Simulation summary

| compound | functional | remark | energy change of the surface reaction, each species adsorbed on its own [eV] |
|---|---|---|---|
| CCH2CH2CCCHCHC* → CCHCH2CCCHCHC* + H* on Ru(0001) | optB88-vdW//rev-vdW-DF2 | not checked against measurements | -0.07 |